DFT results

Within r2SCAN+rVV10, La-doped tetragonal (P42/nmc) Hf0.5Zr0.5O2 with La on 6.25% of cation sites and compensating vacancies on 1.56% of O sites (εxx = εyy = -2% referred to the polar phase's (111) plane, this phase's own lowest-energy orientation, one SQS realization, Hf15Zr15La2O63) (remark: the tetragonal cell is distorted, and is tetragonal only on average) is found to have a Born effective charge Z* of La (average) of 4.24 e, a Born effective charge Z* of Hf (average) of 5.19 e, a Born effective charge Z* of Zr (average) of 5.30 e and a Born effective charge Z* of O (average) of -2.63 e.

Within r2SCAN+rVV10, tetragonal (P42/nmc) ZrO2 with La on 12.5% of the cation sites and Nb on 12.5% of the cation sites (stress-free, one quasi-random Zr24La4Nb4O64 cell) (remark: the tetragonal cell is distorted, and is tetragonal only on average) is found to have a Born effective charge Z* of La (average) of 4.31 e, a Born effective charge Z* of Zr (average) of 5.47 e, a Born effective charge Z* of Nb (average) of 5.98 e and a Born effective charge Z* of O (average) of -2.70 e.

Within r2SCAN+rVV10, La-doped tetragonal (P42/nmc) ZrO2 with La on 6.25% of cation sites and compensating vacancies on 1.56% of O sites (εxx = εyy = +2% referred to the polar phase's (111) plane, this phase's own lowest-energy orientation, one SQS realization, Zr30La2O63) (remark: the tetragonal cell is distorted, and is tetragonal only on average) is found to have a Born effective charge Z* of La (average) of 4.25 e, a Born effective charge Z* of Zr (average) of 5.37 e and a Born effective charge Z* of O (average) of -2.69 e.

monoclinic P21/c Hf0.5Zr0.5O2 co-doped with La (12.5%) and Ta (12.5%) on the cation sublattice (fully relaxed, single Hf12Zr12La4Ta4O64 SQS) was studied in r2SCAN+rVV10, where its Born effective charge Z* of La (average) equals 4.30 e, its Born effective charge Z* of Hf (average) equals 5.24 e, its Born effective charge Z* of Zr (average) equals 5.30 e, its Born effective charge Z* of Ta (average) equals 6.29 e and its Born effective charge Z* of O (average) equals -2.64 e.

Within r2SCAN+rVV10, polar orthorhombic (Pca21) ZrO2 with La on 12.5% of the cation sites and compensating vacancies on 3.12% of the O sites ((001) film at 0% biaxial strain, one quasi-random Zr28La4O62 cell) (remark: the polar phase is strongly distorted) is found to have a Born effective charge Z* of La (average) of 4.25 e, a Born effective charge Z* of Zr (average) of 5.34 e and a Born effective charge Z* of O (average) of -2.69 e.

Within r2SCAN+rVV10, lanthanum-doped Hf0.5Zr0.5O2, monoclinic P21/c polymorph, 12.5% cation-site substitution, 3.12% of O sites vacant as compensation (εxx = εyy = +2% referred to the polar phase's (111) plane, this phase's own lowest-energy orientation, one SQS realization, Hf14Zr14La4O62) is found to have a Born effective charge Z* of La (average) of 4.31 e, a Born effective charge Z* of Hf (average) of 5.16 e, a Born effective charge Z* of Zr (average) of 5.21 e and a Born effective charge Z* of O (average) of -2.62 e.